First-principles data

## a single Ru adatom on two layers of pseudomorphic Nb on W(110)
r2SCAN+rVV10 results
remark: not checked against measurements; the added element's arrangement is assumed
minimum activation energy for surface diffusion by hopping: 0.386 eV

## single rhodium adatom on rhodium (111) with silicon on a quarter of the top-layer lattice sites
PBEsol results
remark: not checked against measurements; the added element's arrangement is assumed
minimum activation energy for surface diffusion by hopping: 1.141 eV
exchange diffusion barrier with a surface atom: 1.129 eV

## single oxygen atom supported on bare α-Al$_{2}$O$_{3}$(0001)
PBEsol results
remark: the same calculation in r2SCAN+rVV10 missed its lab check on barriers
minimum activation energy for surface diffusion by hopping: 1.372 eV

## a single Mo adatom on monolayer MoS2 under 3% of biaxial tension
r2SCAN+rVV10 results
remark: this method missed its lab check on barriers; assumes that the spin changes freely along the path
minimum activation energy for surface diffusion by hopping: 1.615 eV

## isolated Au atom on a single WSe$_{2}$ layer
r2SCAN+rVV10 results
remark: this method missed its lab check on barriers
minimum activation energy for surface diffusion by hopping: 0.014 eV

## single Mo adatom on Ta(110) with 0.25 ML Ru substituted into the top layer
r2SCAN+rVV10 results
remark: not checked against measurements; a lower route may have been missed; a lower site may have been missed; the added element's arrangement is assumed
minimum activation energy for surface diffusion by hopping: 1.337 eV
exchange diffusion barrier with a surface atom: 1.182 eV

## a single Cu adatom on Co(0001) with a quarter monolayer of N
RPBE results
remark: not checked against measurements; the added element's arrangement is assumed
minimum activation energy for surface diffusion by hopping: 0.117 eV

## a single N adatom on Cu(110)
RPBE results
remark: the same calculation in r2SCAN+rVV10 missed its lab check on barriers
minimum activation energy for surface diffusion by hopping: 0.314 eV
hopping diffusion barrier E$_{hop}$ along the next-easiest direction after the easiest: 0.680 eV

## single Si atom adsorbed on graphene
r2SCAN+rVV10 results
remark: this method missed its lab check on barriers
minimum activation energy for surface diffusion by hopping: 0.029 eV

## individual Ag atom on the (111) surface of Ir
PBEsol results
remark: the same calculation in r2SCAN+rVV10 missed its lab check on barriers
minimum activation energy for surface diffusion by hopping: 0.117 eV

## a single W adatom on Ru(0001) with a quarter monolayer of C
r2SCAN+rVV10 results
remark: not checked against measurements; the adatom is metastable, as it's lower once it enters or rearranges the surface; it may sink or react before it hops; the added element's arrangement is assumed
minimum activation energy for surface diffusion by hopping: 1.141 eV

## Mo adatom on bare TiN(111), Ti-terminated
RPBE results
remark: the same calculation in r2SCAN+rVV10 missed its lab check on barriers; the search for paths was incomplete; a saddle lies slightly off the traced path; the program warned about an electronic state; the slab's magnetism may be an artefact
minimum activation energy for surface diffusion by hopping: 0.202 eV

## single Ta adatom on clean tetragonal W$_{2}$N(001) (β-Mo$_{2}$N structure)
rev-vdW-DF2 results
remark: the same calculation in r2SCAN+rVV10 missed its lab check on barriers; the adatom is metastable, as it's lower once it enters or rearranges the surface; it may sink or react before it hops; the surface is metastable, as it has a lower form
minimum activation energy for surface diffusion by hopping: 1.180 eV

## single Ru adatom on Mo(110) with 0.25 ML Sn substituted into the top layer
PBEsol results
remark: not checked against measurements; the added element's arrangement is assumed
minimum activation energy for surface diffusion by hopping: 1.281 eV
exchange diffusion barrier with a surface atom: 0.817 eV

## single aluminum adatom on aluminum (111) with indium on a quarter of the top-layer lattice sites
PBEsol results
remark: not checked against measurements; the added element's arrangement is assumed
minimum activation energy for surface diffusion by hopping: 0.450 eV
exchange diffusion barrier with a surface atom: 0.548 eV

## a single Si adatom on bare β-Mo2N(001)
r2SCAN+rVV10 results
remark: this method missed its lab check on barriers; the slab's magnetism may be an artefact
minimum activation energy for surface diffusion by hopping: 1.579 eV

## lone Mo ad-atom on V(110)
r2SCAN+rVV10 results
remark: this method missed its lab check on barriers; the slab's magnetism may be an artefact
minimum activation energy for surface diffusion by hopping: 0.310 eV

## a single Co adatom on Os(0001)
r2SCAN+rVV10 results
remark: this method missed its lab check on barriers
minimum activation energy for surface diffusion by hopping: 0.259 eV

## a single Co adatom on 4H-SiC(0001), with one H on each top Si atom
r2SCAN+rVV10 results
remark: this method missed its lab check on barriers
minimum activation energy for surface diffusion by hopping: 0.736 eV

## a single F adatom on Ti(0001)
r2SCAN+rVV10 results
remark: this method missed its lab check on barriers
minimum activation energy for surface diffusion by hopping: 0.449 eV

## lone Co adatom on pristine Si(100) (asymmetric dimers, p(2×2) periodicity)
rev-vdW-DF2 results
remark: the same calculation in r2SCAN+rVV10 missed its lab check on barriers; the adatom is metastable, as it's lower once it enters or rearranges the surface; it may sink or react before it hops; it lies within the top layers, so is no ordinary adatom; assumes that the spin changes freely along the path
minimum activation energy for surface diffusion by hopping: 1.063 eV

## individual cobalt atom on otherwise adsorbate-free NiSi(010) (Pnma indexing, smallest lattice constant b)
RPBE results
remark: the same calculation in r2SCAN+rVV10 missed its lab check on barriers; functionals disagree on its spin; the thin slab distorts; the surface is metastable, as it has a lower form
minimum activation energy for surface diffusion by hopping: 1.265 eV
hopping diffusion barrier E$_{hop}$ along the next-easiest direction after the easiest: 2.175 eV